Q: What does DFT-LDA give for Co4P4SeS3 in R3, No. 146 (remark: doubtful: it includes the strain energy of another functional's geometry)?
A: The enthalpy of formation is -0.74 eV atom⁻¹.

Q: What does GGA-PBEsol give for Hf2SnBiSb2 in Cm?
A: The enthalpy of formation is -0.33 eV atom⁻¹.

Q: What does r²SCAN give for half-Heusler VCoGe?
A: The enthalpy of formation is -0.40 eV atom⁻¹.

Task: estimate the DFT-LDA result for NaCl-type ZrP.
Answer: enthalpy of formation -1.46 eV atom⁻¹